Computed values

Hf$_{2}$CuGa$_{3}$ (No. 8) by r2SCAN => hyperbolic bandwidth 0.00 eV, CIE 1976 a,b chroma 3, L* 74, a* (+ red, − green) 2, b* component in CIE L*a*b* color space -2, minimum plasma energy over polarizations 3.06 eV
Al2GeTe (I-42d) by HSE06 => calculated direct band gap 1.61 eV